First-principles data

According to PBE, Fe2PdRu (space group P4/mmm) (remark: not the ground state) has a volume of 13.2 Å³/atom. At the SevenNet-0 (machine-learned potential) level, C2Pb5Si (space group P3m1) ((0001) plane strained biaxially by -1.5%) shows a volume of 23.7 Å³/atom. According to PBE, N5Nb3Zr2 (space group R-3m) has a volume of 11.3 Å³/atom. At the r2SCAN level, dicobalt silicide (space group Fm-3m) (spins antiparallel between neighbouring (111) planes) (remark: doubtful) shows a density of states within about 0.4 eV of the Fermi level of 1.100 states/eV per atom. According to PBEsol, MoAs (space group I41md) has a density of states within about 0.2 eV of the Fermi level of 0.702 states/eV per atom, a mean Fermi velocity of 3.477 10⁵ m/s, a shear modulus (Hill average) of 90.73 GPa, a Young's modulus (Hill average) of 237.1 GPa, an elastic constant C11 of 323.5 GPa and an elastic constant C12 of 171.2 GPa. At the r2SCAN level, θ-CuGa2 ((001) plane strained biaxially by -1.5%) shows a density of states within about 0.2 eV of the Fermi level of 0.238 states/eV per atom, a mean Fermi velocity of 11.38 10⁵ m/s, an energy relative to the unstrained cell of 3.915 meV/atom and a mean in-plane stress, positive in tension of -2.705 GPa. According to PBE, HgMgTe10 (space group C2/m) has an energy of formation of -0.03 eV/atom. According to HSE06@PBE, CdMgSe3Zn (space group P3m1) has a calculated band gap of 1.96 eV.